SOGGA gives InGa5N5Sb (space group P3m1) an average DOS within approximately ±0.4 eV of the Fermi level of 0.113 states/eV per atom.
vdW-DF-cx gives monoclinic CuO3PbSr (space group C2/c, No. 15) an average DOS within approximately ±0.4 eV of the Fermi level of 0.155 states/eV per atom.
r2SCAN+D3(BJ) predicts that neutral antisite sulfur on the platinum sublattice (S(Pt)) (site 3 of 5) in trigonal ordered PtSSe0.6Te0.4 (space group P3m1, No. 156) (45-atom cell) has an average DOS within approximately ±0.4 eV of the Fermi level of 0.257 states/eV per atom.
r²SCAN predicts that hexagonal AgAlSc (space group P-62c, No. 190) has an average DOS within approximately ±0.4 eV of the Fermi level of 0.446 states/eV per atom.
r2SCAN+SOC predicts that neutral antisite copper on the platinum sublattice (Cu(Pt)) (next to 4 Hf and 8 Pt) in tetragonal CuHfPt6 (space group P4/mmm, No. 123) (32-atom cell) has an average DOS within approximately ±0.4 eV of the Fermi level of 0.720 states/eV per atom.
TM gives Cd substituting for Ge in Cr3Ge (space group Pm-3n) (1 in 8) an average DOS within approximately ±0.4 eV of the Fermi level of 0.753 states/eV per atom.
HISS predicts that palladium on a lattice site (Pd(Sb)) in gray antimony (Sb) (1 in 32) has an average DOS within approximately ±0.4 eV of the Fermi level of 0.238 states/eV per atom.
r²SCAN gives aluminum incorporated on the silicon sublattice (Al(Si)) in rhombohedral Mo3Si2V3 (space group R32, No. 155) (1 in 8) an average DOS within approximately ±0.4 eV of the Fermi level of 0.511 states/eV per atom.
PBEsol predicts that tetragonal InPt2SrZn (space group I-4m2, No. 119) has an average DOS within approximately ±0.4 eV of the Fermi level of 0.428 states/eV per atom.
N12 predicts that orthorhombic CaGaLaSi (space group Amm2, No. 38) has an average DOS within approximately ±0.4 eV of the Fermi level of 0.622 states/eV per atom.
HSE06 predicts that an orthorhombic Pd3Ti2(0 1 0) slab (space group Cmcm, No. 63) (9.4 Å film) has an average DOS within approximately ±0.4 eV of the Fermi level of 0.614 states/eV per atom.
r²SCAN gives Cs2KNiF6 (space group Fm-3m) (remark: doubtful) an average DOS within approximately ±0.4 eV of the Fermi level of 0.626 states/eV per atom and a DOS spin polarization near E_F of -33.79 %.
r2SCAN+SOC gives Ti substituting for Hf in HfSb2 (space group P4/nmm) (1 in 8) an average DOS within approximately ±0.4 eV of the Fermi level of 0.338 states/eV per atom.
PBEsol gives the neutral aluminum vacancy (V(Al)) (next to 5 Ag, 3 Al and 4 Cu) in orthorhombic Ag2Al4Cu (space group Imm2, No. 44) (35-atom cell) an average DOS within approximately ±0.4 eV of the Fermi level of 0.336 states/eV per atom.
LDA predicts that monoclinic S8Sn2TiV (space group P2/m, No. 10) has an average DOS within approximately ±0.4 eV of the Fermi level of 0.401 states/eV per atom, a DOS spin polarization near E_F of 40.06 % and a highest spin magnetic moment among all atomic sites of 0.938 μB.
mBEEF gives phosphorus incorporated on the nitrogen sublattice (P(N)) (site 1 of 3) in trigonal Al5As3BN3 (space group P3m1, No. 156) (1 in 12) an average DOS within approximately ±0.4 eV of the Fermi level of 0.071 states/eV per atom.
HSE12 gives neutral interstitial nitrogen (N(i)) in rhombohedral Al3PtTa2 (space group R-3m, No. 166) (24-atom cell) an average DOS within approximately ±0.4 eV of the Fermi level of 0.239 states/eV per atom.
vdW-DF-C09 predicts that Lu2FeS4 (space group Fd-3m) has an average DOS within approximately ±0.4 eV of the Fermi level of 0.489 states/eV per atom, a DOS spin polarization near E_F of -97.66 % and a highest spin magnetic moment among all atomic sites of 3.364 μB.
TM predicts that cubic Nb3V (space group Fm-3m, No. 225) has an average DOS within approximately ±0.4 eV of the Fermi level of 1.550 states/eV per atom.
PBEsol gives Ru2RhCo4 (space group Cm) an average DOS within approximately ±0.4 eV of the Fermi level of 1.342 states/eV per atom, a DOS spin polarization near E_F of -21.25 % and a highest spin magnetic moment among all atomic sites of 1.615 μB.
HSE06 predicts that cubic NbVW2 (space group F-43m, No. 216) has an average DOS within approximately ±0.4 eV of the Fermi level of 0.713 states/eV per atom.
PBEsol predicts that tetragonal CrGa2Ti2 (space group P4/mbm, No. 127) has an average DOS within approximately ±0.4 eV of the Fermi level of 0.815 states/eV per atom, a DOS spin polarization near E_F of -34.57 % and a highest spin magnetic moment among all atomic sites of 1.630 μB.
AM05 predicts that Co3Sn7 (space group Im-3m) has an average DOS within approximately ±0.4 eV of the Fermi level of 0.476 states/eV per atom.
r²SCAN predicts that rhombohedral SbSc2Te (space group R3m, No. 160) has an average DOS within approximately ±0.4 eV of the Fermi level of 0.545 states/eV per atom.